Simulation summary

LDA predicts that Ga3P2As [P3m1] (+2.25% strain applied along the [0001] axis) has a mean transverse strain of -0.394 %. LDA gives Sc3In2Ga3 [P-6m2] (-1% uniaxial strain along [0001]) a mean transverse strain of 0.313 %.